DFT results

With DFT-PBEsol, we obtain for Na3BrI2 [Imm2] (on the lattice of Ag3BrI2) a reciprocal of the direction-averaged inverse hole effective mass of 1.480 m_e. With r2SCAN+D3(BJ), we obtain for GeCl3F3Si [C2/m] (remark: doubtful) a reciprocal of the direction-averaged inverse hole effective mass of 1.761 m_e. Calculations on PbZn5Se6 [P3m1] with r2SCAN+D3(BJ) yield a reciprocal of the direction-averaged inverse hole effective mass of 0.446 m_e. Calculations on CaTlInPbCl6 [R3] (lattice fixed to that of CaTlInPbBr6) with DFT-r2SCAN yield a reciprocal of the direction-averaged inverse hole effective mass of 4.775 m_e. With HSE06+D3, we obtain for C6H8B2O4 [P-1] (remark: doubtful) a reciprocal of the direction-averaged inverse hole effective mass of 1.587 m_e. Calculations on BI3 [P63/m] with DFT-r2SCAN yield a reciprocal of the direction-averaged inverse hole effective mass of 2.270 m_e. Calculations on LaCO [C2/m] with optPBE-vdW (remark: doubtful) yield a reciprocal of the direction-averaged inverse hole effective mass of 2.144 m_e. With LMBJ, we obtain for MgZnSe2 [Pmc21] a reciprocal of the direction-averaged inverse hole effective mass of 0.610 m_e.